MoO2(acac)2 adsorbed on Mo(110) precovered with 11.4 Si per nm², 1.75 nm² cell, acac: acetylacetonate by RPBE//rev-vdW-DF2 (remark: the same calculation in rev-vdW-DF2 missed its lab check on clean surfaces; an adsorbed state may be short-lived; it binds differently on the clean surface) => weakening of adsorption relative to the clean surface (positive if weaker) 1.12 eV
H2/Ir(111) with 2.5 EtCp nm⁻² preadsorbed, surface cell area 1.61 nm² by rev-vdW-DF2 (remark: this method missed its lab check on clean surfaces; it may split as it lands; the clean surface's cell may differ in width) => weakening of adsorption relative to the clean surface (positive if weaker) -0.03 eV
Al(C2H5)3 adsorbed on Al-terminated θ-CuAl2(001) precovered with 2.2 dmap per nm², 1.83 nm² cell, dmap: 1-dimethylamino-2-propoxide by optB88-vdW//rev-vdW-DF2 (remark: the same calculation in rev-vdW-DF2 missed its lab check on clean surfaces; the surface itself rearranges; it may split as it lands; the clean surface's cell may differ in width; it binds differently on the clean surface) => weakening of adsorption relative to the clean surface (positive if weaker) 0.02 eV
CH3C(O)CHC(CH2)O adsorbed on Rh(111) precovered with 2.5 I per nm², 1.57 nm² cell by RPBE//rev-vdW-DF2 (remark: the same calculation in rev-vdW-DF2 missed its lab check on clean surfaces; the clean surface's cell may differ in width) => weakening of adsorption relative to the clean surface (positive if weaker) 0.22 eV
SiH3SiH2SiH2 adsorbed on the Cp-precovered, Ni/Si-terminated NiSi(111) surface (1.9 Cp/nm²), surface cell area 1.54 nm² by rev-vdW-DF2 (remark: this method missed its lab check on clean surfaces; the clean surface's cell may differ in width) => weakening of adsorption relative to the clean surface (positive if weaker) -0.07 eV
atomic H coadsorbed with 10.1 preadsorbed O atoms per nm² on Ru(0001), surface cell area 1.59 nm² by optB88-vdW//rev-vdW-DF2 (remark: the same calculation in rev-vdW-DF2 missed its lab check on clean surfaces; the clean surface's cell may differ in width) => weakening of adsorption relative to the clean surface (positive if weaker) 0.31 eV
atomic Co adsorbed on Co/Si-terminated CoSi(100) precovered with 6.8 SiCl per nm², surface cell area 1.17 nm² by r2SCAN+rVV10//rev-vdW-DF2 (remark: the same calculation in rev-vdW-DF2 missed its lab check on clean surfaces; the energy of spin polarization is rev-vdW-DF2's; the layer has a lower arrangement that the search missed; the slab's lower magnetic state isn't used) => weakening of adsorption relative to the clean surface (positive if weaker) -1.84 eV
H2 adsorbed on (110)-oriented, Al/Ni-terminated NiAl after prior adsorption of 7.5 Cl atoms per nm², surface cell area 0.94 nm² by optB88-vdW//rev-vdW-DF2 (remark: the same calculation in rev-vdW-DF2 missed its lab check on clean surfaces; it binds differently on the clean surface) => weakening of adsorption relative to the clean surface (positive if weaker) -0.06 eV